| Formula | Space group | Case | Method | Remark | Highest phonon wavenumber at q = 0 (without LO–TO splitting) [1/cm] |
|---|---|---|---|---|---|
| LuAl3O6 | R3 | on the lattice of GaAl3O6 | PBEsol | without LO-TO splitting | 817 |